r2SCAN+rVV10 run on a shorted capacitor of wurtzite Al0.67Sc0.33N (0001) between Ru-ended RuAl(001) electrodes, 8 cation planes thick, ordered alloy with zigzag chains of the rarer cation, CsCl-type RuAl strained to fit the film, abrupt single-domain model, polarized from bottom to top, with one N moved from the film's outermost layer into the electrode at the top interface, one per 83 Å², neutral cell (remark: not checked against measurements; the electrode is strained by up to 5.5%) finished: energy to move that N into the electrode = 3.11 eV, number of electrons that the defect gives the bottom electrode's own atoms (Bader) = 0.46, number of electrons that the defect gives the top electrode's own atoms (Bader) = -0.98, Bader charge of the moved N = -1.61 e, depth of the moved N past the electrode's first metal plane = 3.00 Å